Simulation summary

r²SCAN run on Al on a Hf site at the (100) twin boundary of monoclinic HfO2, most stable site, charge -1, one solute atom per 1.10 nm² (remark: no finite-size charge correction) finished: shortest Al-O distance from the solute = 1.84 Å, Bader charge on the Al solute atom = 2.59 e, Voronoi cell volume of the Al solute = 8.4 Å^3